DFT results

Task: estimate the PBE+D3(BJ) result for Hf3V2S10 in P-3m1 (on the lattice of Hf3V2Se10).
Answer: net magnetization 0.13 μB per atom